Computed values

According to diffusion Monte Carlo on cohesion (with LDA's fixed nodes), Ba$_2$S$_3$ (#12) has a DMC cohesive energy of 4.38 eV atom⁻¹.
According to r²SCAN+rVV10, monoclinic VTe$_2$ (#12) (remark: the magnetic order is undecided) has a maximum on-site magnetic moment of 1.78 μB, a saturation magnetic polarisation J$_s$ of 0.22 T, an absolute spin polarisation at the Fermi level of 48 % and an energetic preference for ferromagnetism over the lowest-lying alternative ordering of 3.4 meV per magnetic atom.
According to r2SCAN, Fe$_5$CoGa$_2$ (#115) has a ρ of 8.29 g/cm3, an energy above the lowest-energy combination of other phases of 55 meV per atom, a cohesive energy per atom of 4.32 eV atom⁻¹ and a density of states at the Fermi energy of 0.66 per eV per atom.
At the HSE06 level, CsClO3 (R3m) shows a theoretical minimum direct energy gap of 6.98 eV.
At the HSE06 level, CF$_4$ (#15) shows a theoretical E$_g$ of 12.16 eV.
At the r2SCAN level, Co$_4$GaGe$_3$ (21-31) (#146) shows a γ$_{surf}$ of 1.50 J/m^2.
At the r²SCAN+rVV10 level, HgTe (#216) shows a bulk modulus B$_0$ of 43 GPa. Experimentally, HgTe (F-43m) has a bulk modulus of 43 GPa (zincblende).
At the HSE06 level, rock-salt NaCl (Fm-3m) shows a theoretical minimum direct energy gap of 6.65 eV. As measured, it has a band gap of 8.97 eV.
According to r2SCAN, TaTc (#221) has a ρ of 14.52 g/cm3, an energy above the lowest-energy combination of other phases of -181 meV per atom, a cohesive energy per atom of 7.69 eV atom⁻¹ and a density of states at the Fermi energy of 0.21 per eV per atom.
According to r2SCAN, Li$_2$Mg$_3$Si$_2$ (#166) has a bulk modulus B$_0$ of 51 GPa.
According to r2SCAN, CaMgTe$_2$ (#166) has a net magnetic moment μ of 0.00 μ_B/atom.
At the PBEsol+DMFT at 600 K with a fixed double counting level, Fe$_3$Au (#123) shows a spectral weight on magnetic ions normalised to the total at the poorer edge of the DMFT energy gap, assigned 0 if there is no gap or a broad band sets it of 0.00 %.